At the r²SCAN level, an O atom (bonded to 2 Ga and 1 Zn; 2.74 Å from the defect) at an O vacancy holding one H (charge +1; as H on metal; the missing O was bonded to 1 Ga and 2 Zn; nearest metals Ga at 1.8 Å, Zn at 2.1 Å, Zn at 2.8 Å, In at 3.1 Å and Ga at 3.7 Å) in a-InGaZnO₄ at a low density of 4.75 g/cm³ (remark: such values missed their lab check; a learned potential made the glass) shows a ¹⁷O C_Q of 5.44 MHz and an electric-field-gradient (EFG) asymmetry η of 0.49.